{"formula": "W2RuPt", "sg": "I4/mmm", "xc": "DFT-r2SCAN", "DOS near EF (about ±0.2 eV) [states/eV per atom]": 0.421, "⟨vF⟩ [10⁵ m/s]": 7.186}
{"formula": "TaMoSi", "sg": "Ima2", "case": "(010) surface, 9.0 Å film", "xc": "DFT-r2SCAN", "specific surface energy [J/m²]": 3.13}